DFT results

According to rev-vdW-DF2, free-standing 1T-HfS₂ monolayer with Ta at the Hf site has a favored charge state with the Fermi energy at the gap centre of 1 e.